Computed values

Stillinger-Weber (force field) gives Cd2ZnHgTe4 (Pm) a transverse acoustic velocity v_T in polycrystalline form of 1.709 km s⁻¹ and a Debye temperature from elastic constants of 178.7 K.
HSE06 predicts that Sc2InC (R-3m) has a calculated band-gap energy of 0.00 eV.
In experiments on unstrained SiO2 (amorphous, vitreous silica), the static permittivity is 4. PBEsol predicts that silicon dioxide (Cc) (+0.8% biaxial strain parallel to (010)) has a low-frequency dielectric constant of 3.9.
r2SCAN predicts that Ba₃IrO₆ (C2/m) (remark: not the ground state) has an E_form of -2.22 eV atom⁻¹.
PBEsol on HSE06 bands + SOC gives GaAl₂As₃ (I4̄m2) (ε_[001] = +1%, uniaxial) a direction-averaged μ_e at 300 K of 421.6 cm²/(V s), an electron mobility parallel to the applied stress at 300 K of 531.7 cm²/(V s), a mean transverse electron mobility (⊥ to the loading axis, 300 K) of 366.6 cm²/(V s), a 300 K hole mobility μ_p, avg. over crystal directions of 281.5 cm²/(V s), a hole mobility along the stress direction at 300 K of 239.9 cm²/(V s) and an average hole mobility perpendicular to the stress at 300 K of 302.3 cm²/(V s).
r2SCAN predicts that C₅P₄ (R3c) (under 1 GPa pressure) has a calculated direct band gap of 2.613 eV.
r2SCAN predicts that YCuZnAl (R3m) has an electronic density of states near the Fermi level (within about 0.2 eV) of 0.499 states/eV per atom, a mean Fermi speed of 5.318 10⁵ m/s, a direction-averaged Drude plasma frequency of 5.021 eV, an in-plane Drude plasma frequency of 5.415 eV, a c-axis unscreened plasma energy of 4.119 eV and a bulk resistivity × MFP, directional mean of 13.24 10⁻¹⁶ Ω m².
PBEsol predicts that Ti₂PtNiGe₂ (R3m) (remark: doubtful) has a mean electronic dielectric constant ε_∞ of 20.89 and a long-wavelength index of refraction (isotropic average) of 4.571.
r2SCAN+D3(BJ) gives BiSb3Se6 (Pm) an average volume per atom of 27.7 Å³/atom.
r2SCAN+D3(BJ)-ATM gives Cd₃Zn₃S₂Te₄ (Cm) (+1.5% biaxial strain parallel to (001)) an elastic strain energy of 3.652 meV/atom and a mean in-plane normal stress in the tension-positive convention of 1.361 GPa.
PBEsol gives LaNiSn (P4/nmm) a bulk modulus K of 71 GPa.
r2SCAN predicts that Fe₅Ni (P4/mmm) (remark: not the ground state) has an E_form of 0.01 eV atom⁻¹.
r2SCAN gives AgIr7 (P4/mmm) (-1.5% biaxial strain in the (110) plane) (remark: without LO-TO splitting) a highest Γ-point phonon frequency of 215 cm⁻¹.
r2SCAN predicts that Ca₃As₂P (P6̄2m) (remark: without LO-TO splitting) has a highest Γ-point phonon frequency of 408 cm⁻¹.
r2SCAN0 predicts that ordered In₀.₂₅Ga₀.₇₅P (Amm2) (using the InGa₃As₄ cell parameters) has a calculated band-gap energy of 2.18 eV.
r2SCAN predicts that Hf₃Te (Pm3̄n) has a crystallographic density D_x of 12.94 g/cm³, an average nearest-neighbour interatomic distance of 2.852 Å, a lattice parameter along the a axis of 5.541 Å and an average Hf-site bond length (14 nearest neighbors) of 3.220 Å.
PBEsol gives InGaPAs (P3m1) (+1.6% equibiaxial strain in (101̄0), other strain components zero) a calculated band-gap energy of 0.00 eV.
HSE06 predicts that Sr₂PdCu (R3m) has an average volume per atom of 32.9 Å³/atom.
PBEsol predicts that Zr₂WAu (Fm3̄m) has a C44 of 73.15 GPa, a VRH Poisson's ratio of 0.349, an aggregate compressional wave velocity V_P of 4.404 km s⁻¹, a transverse acoustic velocity v_T in polycrystalline form of 2.119 km s⁻¹ and a Debye temperature from elastic constants of 267.7 K.
HSE06 predicts that BaEu4Cd (P4/mmm) (remark: doubtful: it relaxed to a cell whose proportions differ from the given one's by over 8%) has an electronic density of states near the Fermi level (within about 0.2 eV) of 0.859 states/eV per atom, a spin polarization near the Fermi level of 29.63 %, a G_Hill of 8.22 GPa, a VRH-averaged elastic modulus E of 20.42 GPa, a C11 of 26.96 GPa and a C12 of 5.09 GPa.
In the lab, Ta2C (P-3m1) shows a formation enthalpy of -203 kJ/mol, or -0.7013 eV/atom (298 K). LAK gives tantalum hemicarbide (P3̄1m) (remark: doubtful: it includes the strain energy of another functional's geometry) an E_form of -0.64 eV atom⁻¹.
HSE06 predicts that Cu₂CaSnSSe₃ (Cm) has a calculated band-gap energy of 1.60 eV.
MS-B86bl gives tungsten diarsenide (C2/m) (+1% equibiaxial strain in (001), other strain components zero) a calculated band-gap energy of 0.00 eV.
r2SCAN+SOC predicts that TaAu (P4/mmm) has an electronic density of states near the Fermi level (within about 0.2 eV) of 0.620 states/eV per atom.
PBEsol predicts that CaZnBr₂ (R3̄m) has a C13 of 2.88 GPa, a C33 of 8.10 GPa, a C44 of 1.78 GPa, an aggregate compressional wave velocity V_P of 2.029 km s⁻¹, a transverse acoustic velocity v_T in polycrystalline form of 1.152 km s⁻¹ and a Debye temperature from elastic constants of 117.3 K.
PBEsol predicts that HfNbPd (P4/nmm) has a C33 of 263.4 GPa, a C44 of 43.66 GPa, a c-axis unscreened plasma energy of 3.956 eV, a bulk resistivity × MFP, directional mean of 13.37 10⁻¹⁶ Ω m², a basal-plane ρλ of 12.79 10⁻¹⁶ Ω m² and a ρλ along the c-axis of 14.70 10⁻¹⁶ Ω m².
HSE06+D3(BJ) predicts that W4S5Se3 (P3m1) (remark: without LO-TO splitting) has a highest Γ-point phonon frequency of 462 cm⁻¹.
rMS-RPBEl predicts that InLuZn (P6̄2m) (remark: doubtful) has an electronic density of states near the Fermi level (within about 0.2 eV) of 0.387 states/eV per atom.
r2SCAN predicts that AgAuIn2 (Amm2) has an E_form of -0.14 eV atom⁻¹.
PBEsol+SOC gives Sr2Co3Ge (R-3m) an electronic density of states near the Fermi level (within about 0.2 eV) of 1.200 states/eV per atom, a largest atomic spin magnetic moment of 0.830 Bohr magnetons and a maximum absolute site-resolved orbital moment m_orb of 0.097 Bohr magnetons.
mBEEF predicts that WAgNi₄ (F4̄3m) has an E_form of 0.18 eV atom⁻¹.
r2SCAN gives Rb₃AlGa₂O₆ (C2/m) a low-frequency dielectric constant of 12.3.